DFT results

VNb9O25 (I-4, tetragonal), Zr_V center; r2SCAN, against HSE06's band edges; defect's donor level, below the conduction-band bottom 2.05 eV; defect's acceptor level, above the valence-band top 1.46 eV; defect's deepest level, from the nearer band edge 1.46 eV
TiGe (P213); r²SCAN; energy of formation -0.46 eV/atom
Pt2TlSe3 (P-3m1, trigonal); HSE; calculated band gap 0.57 eV
Mo4SrO12 (Im-3m, cubic); r2SCAN+U; volume 13.3 Å³/atom
moissanite-6H (silicon carbide), vanadium-for-silicon substitution; the study of a defect in HSE06 (with r2SCAN's lattice and size correction); defect's donor level by HSE06, below the conduction-band bottom 1.75 eV; defect's acceptor level by HSE06, above the valence-band top 2.04 eV; defect's deepest level by HSE06, from the nearer band edge 1.16 eV
CrTiF6 (I4/mmm); r2SCAN+U; largest atomic moment 3.11 μB; magnetisation 0.00 T; lead of parallel spins over the best other order -1 meV per magnetic atom
TiHf2N3 (P-3m1, trigonal); r²SCAN; volume 10.9 Å³/atom
Ga2Zn2O5 (R3m, rhombohedral); an optimally tuned hybrid (PBE-based); tuned share of exact exchange at short range 27.2 %; spread of the Wannier function that it's tuned on 0.99 Å²
Pt2Mg13 (P-1, triclinic), compare: mixture; GGA-PBEsol; volume in PBEsol 21.06 Å³ per atom; formation energy in PBEsol -0.260 eV per atom
Au4U (I4/m, tetragonal); r²SCAN; shear modulus 21 GPa; Young's modulus 59 GPa
bismuth nickel manganese oxide (P2_1/c, monoclinic); r2SCAN+U; volume 11.6 Å³/atom
Cr8GaY7Te8O48 (P-1, triclinic), (112) face; r2SCAN+U (remark: may be polar); surface energy 1.27 J/m2
Al9Co2Sr (P6/mmm, hexagonal); r2SCAN, from the Fermi surface; mean plasma frequency 3.37 eV
GaCaP (P4/nmm, tetragonal), (210) face; r²SCAN; work function 3.75 eV
Ni2ZrSi2 (I4/mmm, tetragonal), Se_i center; r²SCAN; volume that one added Se atom takes up 26.2 Å³; change of the cell's net moment with one Se atom added 0.00 μB
Sb2Te2S (R-3m); r2SCAN+rVV10; bulk modulus 32 GPa
beta-SnS (Cmcm), interstitial N; a hydrogen-like model (on r2SCAN+rVV10's band mass) (remark: a hydrogen-like estimate); defect's acceptor level, above the valence-band top 0.00 eV; defect's deepest level, from the nearer band edge 0.00 eV
Cu3Y2Si (Pmm2, orthorhombic), (102) face; r²SCAN; adsorption energy of whole H2 in r2SCAN -0.16 eV
Nb2K4O7 (C2/m, monoclinic), (20-1) face; r²SCAN; ionization energy 5.09 eV
Be2MgTe3 (Cc, monoclinic); vdW-DF3-opt2; net moment 0.00 μB/atom
Hf3Ca2O8 (C2/m, monoclinic), (100) face; r²SCAN; ionization energy 4.48 eV
Pd2Nb (Immm, orthorhombic), (110) face, slab: large; BEEF-vdW, on RPBE's structures; adsorption energy of CO by BEEF-vdW -1.52 eV
GaMoO4 (C2/m), (11-1) surface; r2SCAN+U+rVV10; surface energy 1.48 J/m2
NaBaNb2O6 (P4/mmm); r²SCAN; bulk modulus 191 GPa
MgTeO4 (P2_1/c, monoclinic), (011) face; r2SCAN+D3; semilocal ionisation energy 8.25 eV; semilocal electron affinity 6.00 eV
Hf2ScN3 (Immm, orthorhombic); r²SCAN; net moment 0.00 μB/atom
ditantalum silicide (I4/mcm, tetragonal), (211) face; r²SCAN; work function 4.39 eV
cubic perovskite PaKO3; r²SCAN; net moment 0.00 μB/atom
Ni2Te4I (R-3m, rhombohedral); r2SCAN+rVV10; bulk modulus 53 GPa
Sb4Te3Se3 (Cm), (100) surface; r2SCAN+D4; surface energy 0.13 J/m2
VNb3 (Cmcm, orthorhombic); GGA-PBEsol; net moment 0.00 μB/atom
Gd2FeSbO7 (Imma); r2SCAN+U; density 7.30 g/cm³; energy above competing phases -7 meV/atom